Calculated properties

HSE06 run on InGaZnO4 (space group P2/m), Sn on Ga's site next to interstitial H, an ordered alloy finished: metastable (1+/0) CTL above the VBM = 2.22 eV, metastable (1+/0) CTL below the CBM = 0.76 eV